- RhAl3 (space group P63/mmc): DFT-HSE06 near-Fermi-level density of states (DOS, window half-width ≈ 0.2 eV) 0.151 states/eV per atom
- In2Al3Sb5 (space group Imm2): DFT-HSE06 calculated energy band gap 1.40 eV
- BaY2O4 (space group Fd-3m), +0.75% equibiaxial strain in (110): DFT-r2SCAN calculated lowest direct band-gap energy E_dir 4.246 eV
- CoPt4Ni (space group P4/mmm), uniaxial strain ε = +2.25% along [100]: DFT-PBEsol lowest zone-center optical phonon frequency (negative if imaginary) 68.44 cm^-1
- InAl3P3Sb (space group P3m1): DFT (LDA) (remark: without LO-TO splitting) highest Γ-point phonon frequency 448 cm^-1
- Sn2Pt2S4Te3Se (space group Cm): r2SCAN+D3(BJ) calculated density 6.722 g/cc, average distance from each atom to its closest neighbor 2.515 Å, unit cell dimension a 12.16 Å, unit-cell parameter b 7.620 Å, c-axis lattice parameter 8.478 Å, lattice parameter β (conventional cell) 130.0 deg
- NaCO3 (space group R-3c): DFT-r2SCAN E_f -1.41 eV per atom
- Pb3ZnSeTe3 (space group Pm): BEEF-vdW calculated lowest direct band-gap energy E_dir 1.184 eV